Computed values

Calculations on the point defect C$_{\mathrm{Se}}$ in ordered GeSe$_{0.25}$S$_{0.75}$ (space group P$\bar{1}$) (an ordered alloy) with r2SCAN+rVV10 (remark: this charge state isn't settled) yield a nearest-neighbor C-Ge distance (charge state 0) of 1.96 angstrom, an off-centre displacement of the C atom at charge 0 of 0.37 angstrom, a nearest-neighbor C-Ge distance (charge state -2) of 2.04 angstrom and an off-centre displacement of the C atom at charge -2 of 0.26 angstrom.